Computed values

[GGA-PBE] Fe2WMoO8 (iron tungsten molybdenum oxide) [P2], +0.8% biaxial strain in the (010) plane: maximum first-shell O–neighbour separation r_max = 2.159 Å, ε⊥ (normal to the (010) plane) = -0.787 %
[GGA-PBE] O14P4TiV [P1], -2% biaxial strain in the (001) plane: maximum first-shell O–neighbour separation r_max = 1.620 Å, ε⊥ (normal to the (001) plane) = 2.110 %
[GGA-PBEsol] HfNbTi2O8 [Cmm2], -1% uniaxial strain along [100]: maximum first-shell O–neighbour separation r_max = 2.067 Å, mean transverse strain ε_trans = 0.165 %
[GGA-PBE] orthorhombic KNbO3, -1% uniaxial strain along [100]: maximum first-shell O–neighbour separation r_max = 1.991 Å, mean transverse strain ε_trans = 0.469 %
[GGA-PBE] monoclinic HfO2 [P2_1/c], -3% uniaxial strain along [010]: maximum first-shell O–neighbour separation r_max = 2.280 Å, mean transverse strain ε_trans = 1.119 %
[GGA-PBEsol] double perovskite La2LiO6Ta, -2% biaxial strain in the (001) plane: maximum first-shell O–neighbour separation r_max = 2.462 Å, ε⊥ (normal to the (001) plane) = 1.984 %
[GGA-PBEsol] fergusonite NbO4Y [C2/c], -0.8% uniaxial strain along [100]: maximum first-shell O–neighbour separation r_max = 1.934 Å, mean transverse strain ε_trans = 0.277 %
[GGA-PBEsol] ordered Ge0.25Si0.75O2 [C2], +1.2% uniaxial strain along [010]: maximum first-shell O–neighbour separation r_max = 1.743 Å, mean transverse strain ε_trans = 0.003 %
[GGA-PBE] CdInAlO4 (cadmium indium aluminum oxide) [Imma]: maximum first-shell O–neighbour separation r_max = 2.223 Å
[GGA-PBEsol] ordered Ge0.5Si0.5O2 [P2_12_12], +2.4% biaxial strain in the (100) plane: maximum first-shell O–neighbour separation r_max = 1.953 Å, ε⊥ (normal to the (100) plane) = -1.811 %
[GGA-PBEsol] ClO4PSn2 [Ama2], +0.8% biaxial strain in the (001) plane: maximum first-shell O–neighbour separation r_max = 1.569 Å, ε⊥ (normal to the (001) plane) = -0.475 %
[GGA-PBE] InAlO3 (indium aluminum oxide) [Cm], -1% biaxial strain in the (010) plane: maximum first-shell O–neighbour separation r_max = 2.156 Å, ε⊥ (normal to the (010) plane) = 0.517 %
[GGA-PBE] Al2SiO5 [Pnnm]: maximum first-shell O–neighbour separation r_max = 1.843 Å
[DFT-LDA] SrTaNb2O6 [Amm2], -3% biaxial strain in the (100) plane: maximum first-shell O–neighbour separation r_max = 2.136 Å, ε⊥ (normal to the (100) plane) = 3.016 %
[GGA-PBE] O2Si [Pna2_1], -1.5% uniaxial strain along [001]: maximum first-shell O–neighbour separation r_max = 1.626 Å, mean transverse strain ε_trans = 0.075 %
[GGA-PBEsol] SrCaRu2O6 (strontium calcium ruthenium oxide) [Amm2], +1.6% uniaxial strain along [001]: maximum first-shell O–neighbour separation r_max = 2.032 Å, mean transverse strain ε_trans = -0.404 %
[GGA-PBE] WCrO4 (tungsten chromium oxide) [Cmmm], +1% uniaxial strain along [001]: maximum first-shell O–neighbour separation r_max = 2.018 Å, mean transverse strain ε_trans = -0.293 %
[DFT-LDA] Mg2TiSn3O10 (magnesium titanium tin oxide) [Cm], +2.25% biaxial strain in the (001) plane: maximum first-shell O–neighbour separation r_max = 2.222 Å, ε⊥ (normal to the (001) plane) = -1.444 %
[GGA-PBE] Ba2ZrTiO6 [Pmm2], -0.75% biaxial strain in the (001) plane: maximum first-shell O–neighbour separation r_max = 2.165 Å, ε⊥ (normal to the (001) plane) = 0.664 %
[GGA-PBEsol] SnGeO4 [Cmmm]: maximum first-shell O–neighbour separation r_max = 2.080 Å
[GGA-PBEsol] Ag2GeNiO4 [Pmm2], +2% biaxial strain in the (001) plane: maximum first-shell O–neighbour separation r_max = 1.999 Å, ε⊥ (normal to the (001) plane) = -2.834 %
[GGA-PBE] Sn2GeSiO8 [Cmm2], +2% biaxial strain in the (001) plane: maximum first-shell O–neighbour separation r_max = 2.090 Å, ε⊥ (normal to the (001) plane) = -1.093 %
[GGA-PBEsol] GeN2OSi [P2_1], -2% uniaxial strain along [010] (remark: doubtful): maximum first-shell O–neighbour separation r_max = 1.778 Å
[GGA-PBEsol] ordered Mg0.75Zn0.25O [Pmm2], +0.75% biaxial strain in the (010) plane: maximum first-shell O–neighbour separation r_max = 2.104 Å, ε⊥ (normal to the (010) plane) = -0.546 %